Calculated properties

Crystal  Symmetry  Theory  Net magnetic moment [μB/atom]
BeW2O7  #146  r²SCAN  0.00